First-principles data

Formula & Space group & Case & Method & Remark & Result \\
\hline
trigonal WMoSe$_{2}$Te$_{2}$ & P3m1, no. 156 & neutral $\mathrm{Mo_{Te}}$ center (next to 3 Mo), 24-atom supercell & DFT-PBE & - & total spin magnetic moment of the cell 2 μB; highest spin magnetic moment among all atomic sites 1.635 μB \\
trigonal MgZn$_{2}$S$_{3}$ & P3m1, no. 156 & neutral $\mathrm{V_{Zn}}$ center (site 2 of 2), 24-atom supercell & PBEsol+D3(BJ) & doubtful: the moment doesn't fit the electron count, so bands are partly filled on this k-mesh & total spin magnetic moment of the cell 0.527 μB; highest spin magnetic moment among all atomic sites 0.065 μB \\
tetragonal BaSrTi$_{2}$O$_{6}$ (BST50) & I4mm, no. 107 & $\mathrm{Fe_{Ti}}$ center, substituted fraction x = 1/6 & DFT-r2SCAN & - & total spin magnetic moment of the cell 4 μB; highest spin magnetic moment among all atomic sites 3.426 μB \\
rhombohedral ordered Mg$_{0.6}$Zn$_{0.4}$O & R$\bar{3}$m, no. 166 & neutral $\mathrm{V_{Mg}}$ center (site 1 of 2), 40-atom supercell & r2SCAN+D4 & doubtful & total spin magnetic moment of the cell 2 μB \\
tetragonal HfZrSi$_{2}$O$_{8}$ & I$\bar{4}$m2, no. 119 & $\mathrm{In_{Si}}$ center (site 2 of 2), substituted fraction x = 1/6 & DFT-PBE & doubtful: the moment doesn't fit the electron count, so bands are partly filled on this k-mesh & total spin magnetic moment of the cell 0.592 μB; highest spin magnetic moment among all atomic sites 0.091 μB \\
tetragonal ordered Ge$_{2.5}$Si$_{0.5}$N$_{4}$ & I$\bar{4}$, no. 82 & neutral $\mathrm{V_{Ge}}$ center (site 1 of 2), 28-atom supercell & DFT-PBEsol & - & total spin magnetic moment of the cell 4.001 μB; highest spin magnetic moment among all atomic sites 0.476 μB \\
rhombohedral YScIn$_{2}$N$_{4}$ & R$\bar{3}$m, no. 166 & $\mathrm{C_{N}}$ center (next to 3 In and 3 Sc), substituted fraction x = 1/16 & DFT-PBE & doubtful: the moment doesn't fit the electron count, so bands are partly filled on this k-mesh & total spin magnetic moment of the cell 0.747 μB; highest spin magnetic moment among all atomic sites 0.158 μB \\
SnGeO4 & P21/c & In substituting for Sn, 25% In & PBE+D3 & doubtful & total spin magnetic moment of the cell 0.056 μB; highest spin magnetic moment among all atomic sites 0.016 μB \\
monoclinic HfSi$_{2}$N$_{4}$ & Pm, no. 6 & neutral $\mathrm{V_{N}}$ center (site 8 of 8), 28-atom supercell & rSCAN & doubtful: the moment doesn't fit the electron count, so bands are partly filled on this k-mesh & total spin magnetic moment of the cell 0.500 μB; highest spin magnetic moment among all atomic sites 0.074 μB \\
GaAlN2 & P3m1 & C substituting for N (site 5 of 8), 12.5% C & DFT-PBEsol & doubtful & total spin magnetic moment of the cell 0.210 μB; highest spin magnetic moment among all atomic sites 0.093 μB \\
trigonal GaSb (gallium antimonide) & P3m1, no. 156 & neutral $\mathrm{V_{Ga}}$ center, 36-atom supercell & HSE03 & - & total spin magnetic moment of the cell 1 μB; highest spin magnetic moment among all atomic sites 0.084 μB \\
rhombohedral ordered In$_{0.5}$Al$_{1.5}$O$_{3}$ & R3, no. 146 & $\mathrm{N_{O}}$ center (4-fold site), 16.7% N doping & DFT-r2SCAN & - & total spin magnetic moment of the cell 1 μB; highest spin magnetic moment among all atomic sites 0.561 μB \\
monoclinic ordered Ge$_{1.5}$Si$_{1.5}$N$_{4}$ & C2, no. 5 & $\mathrm{O_{N}}$ center (site 1 of 4), 12.5% O doping & DFT-PBEsol & doubtful & total spin magnetic moment of the cell 0.360 μB; highest spin magnetic moment among all atomic sites 0.123 μB \\
cubic Ca$_{4}$Al$_{6}$O$_{13}$ (tetracalcium trialuminate) & I$\bar{4}$3m, no. 217 & $\mathrm{N_{O}}$ center (3-fold site), 7.69% N doping & DFT (LDA) & - & total spin magnetic moment of the cell 1 μB; highest spin magnetic moment among all atomic sites 0.922 μB \\
tetragonal ordered CsI$_{0.5}$Br$_{0.5}$ & I4/mmm, no. 139 & $\mathrm{Te_{Br}}$ center, -0.8% biaxial strain in the (001) plane, 1/8 doping & DFT-PBEsol & - & total spin magnetic moment of the cell 1 μB; highest spin magnetic moment among all atomic sites 0.320 μB \\
monoclinic Hf$_{2}$Sn$_{6}$PS$_{15}$ & C2/m, no. 12 & middle impurity pair & DFT-r2SCAN & - & total spin magnetic moment of the cell 2 μB; highest spin magnetic moment among all atomic sites 0.384 μB; pair interaction energy (negative = attractive) -0.062 eV \\
AlN & F-43m & Se substituting for N, 1 in 16 & DFT-PBEsol & doubtful & total spin magnetic moment of the cell 0.341 μB; highest spin magnetic moment among all atomic sites 0.003 μB \\
θ-aluminium oxide & - & $\mathrm{N_{O}}$ center (site 2 of 3), 16.7% N doping & DFT-PBEsol & - & total spin magnetic moment of the cell 1 μB; highest spin magnetic moment among all atomic sites 0.520 μB \\
monoclinic MgSnO$_{2}$ & Cm, no. 8 & $\mathrm{F_{O}}$ center (site 5 of 6), substituted fraction x = 1/16 & r2SCAN+D3(BJ)-ATM & - & total spin magnetic moment of the cell 1 μB; highest spin magnetic moment among all atomic sites 0.026 μB \\
orthorhombic SrSnS$_{3}$ & Pnma, no. 62 & $\mathrm{In_{Sn}}$ center, substituted fraction x = 1/8 & DFT-PBE & doubtful & total spin magnetic moment of the cell 0.189 μB; highest spin magnetic moment among all atomic sites 0.055 μB \\
CaPbMo2O8 & I-4 & neutral Cu interstitial, 24-atom cell & RPBE & - & total spin magnetic moment of the cell 0.999 μB; highest spin magnetic moment among all atomic sites 0.505 μB \\
SnGe2SiO8 & C2 & Al substituting for Ge, 1 in 4 & rSCAN & - & total spin magnetic moment of the cell 1 μB; highest spin magnetic moment among all atomic sites 0.285 μB \\
GaAl3O6 & R3 & neutral Al vacancy (site 3 of 3), 40-atom cell & DFT (LDA) & - & total spin magnetic moment of the cell 2.999 μB; highest spin magnetic moment among all atomic sites 0.317 μB \\
rhombohedral TiVO$_{3}$ & R3c, no. 161 & neutral vanadium antisite on the Ti site, 40-atom supercell & DFT (LDA) & doubtful & total spin magnetic moment of the cell 1.043 μB; highest spin magnetic moment among all atomic sites 1.105 μB \\